Simulation summary

Q: What does r2SCAN+rVV10+SOC give for Pt3BiSb2 (Cmcm)?
A: The calculated energy band gap is 0.00 eV.